Simulation summary

| compound | symmetry | system | method | remark | result | measured |
|---|---|---|---|---|---|---|
| cubic CoCu3 | #221 | (111) face, 4.1 Å thick film | PBEsol | - | work function 4.94 eV | - |
| tetragonal TiNbCN | #119 | neutral missing C atom (next to 2 Nb and 4 Ti), 32-atom supercell | PBE+D2 | - | density of states within about 0.4 eV of the Fermi level 0.405 states/eV per atom | - |
| tetragonal stannous oxide | - | - | r2SCAN | doubtful: it includes the strain energy of another functional's geometry | formation energy -1.43 eV per atom | formation enthalpy = -281 kJ/mol (298 K) |
| trigonal Ga2NAs | #156 | (11-20) face, 5.4 Å thick film | r2SCAN | - | electron affinity 4.42 eV | - |
| B11 TiAg | - | (100) face, 10.2 Å thick film | LDA | - | work function 3.95 eV | - |
| epsilon-dititanium nitride | - | neutral missing N atom, 24-atom supercell | PBE | - | density of states within about 0.4 eV of the Fermi level 0.640 states/eV per atom | - |
| monoclinic Li4Cd2SiGeO8 | #6 | - | HSEsol | - | computed widest gap near the Fermi level 4.262 eV; computed gap between filled and empty levels 4.262 eV | - |
| hexagonal Al2SeS | #187 | neutral missing Al atom (next to 1 Al and 3 Se), 32-atom supercell | HSE06 | - | computed gap between filled and empty levels 0.000 eV | - |
| ferroelectric LiTaO3 | R3c | (11-20) surface, 5.2 Å film | r²SCAN+D3(BJ)-ATM | - | ionization energy 6.61 eV | - |
| cubic MnZn | #221 | - | BLYP | - | magnetic moment 1.37 μB per atom | - |
| cubic CsRbLiInCl6 | #216 | - | MACE-MPA-0 (machine-learned potential) | - | shear modulus (Hill average) 8.00 GPa; Young's modulus (Hill average) 21.26 GPa; highest zone-centre vibration of the computed cell 272.8 cm⁻¹; Poisson's ratio (Hill average) 0.329; longitudinal speed of sound in a polycrystal 3.111 km/s; transverse speed of sound in a polycrystal 1.570 km/s | - |
| tetragonal tantalum tetratelluride | #124 | (110) face, 18.4 Å thick film | PBEsol | - | surface energy 0.30 J/m² | - |
| orthorhombic CoFe | #74 | (001) face, 4.0 Å thick film | PBEsol | - | work function 4.91 eV | - |
| hexagonal LaCl3 | P63/m | - | PBE | - | volume 27.4 Å³ per atom | - |
| monoclinic In3Cu5O4 | #3 | (100) face, 4.5 Å thick film | PBE | - | computed smallest direct gap 0.446 eV | - |
| Janus SnSSe | P3m1 | sheet, 1 layer | PBE0@PBE | doubtful | ionization energy 7.16 eV | - |